Pb5Se4Te in C2/m, +0.75% [001] uniaxial strain / LDA / volume: 28.1 Å³ per atom
AlTe in R3m, at 8 GPa / PBEsol+D3(BJ) / volume: 24.7 Å³ per atom